Calculated properties

Within HSE06 ΔSCF on r2SCAN geometries, substitutional Te paired with substitutional Te in diamond cubic Si in Fd-3m, cubic (charge 0, atom: Te with 6 Si at 2.58 to 3.30 Å and 1 Te at 3.32 Å, part of the defect) (remark: such values missed their lab check, which had only other elements; one k-point can split like atoms by about 0.3 eV; less sure, as charge may have moved towards the hole) is found to have a Te 3d BE shift referenced to the tellurium-on-silicon defect with charge +2 of -2.29 eV.